formula & space group & method & cell volume per atom [Å^3/atom] \\
\hline
Ga3PAs2 & Imm2 & GGA-PBE & 23 \\